At the PET-MAD-S 1.6 (machine-learned potential) level, In₂Ga₂As₂SbP (space group Pm) shows a shear modulus (Hill average) of 31.29 GPa, a Young's modulus (Hill average) of 79.27 GPa, a highest zone-centre vibration of the computed cell of 325.5 cm⁻¹, an energy of mixing from InGaAsSb and InGaAsP in the Pmn21 structure of 14.27 meV/atom, a Poisson's ratio (Hill average) of 0.267 and a Vickers hardness (empirical estimate) of 4.725 GPa.

According to PBEsol, SrGa₄(1 0 0) surface (space group I4/mmm) (4.4 Å film) has a calculated band gap of 0.0 eV.

At the PBEsol level, a sheet of BiSbSeTe2 (remark: doubtful) shows an ionization potential of 5.0 eV.

At the PBE+D3(BJ) level, Pt₂SSe₂Te (space group Pm) shows a formation energy of -0.4 eV per atom.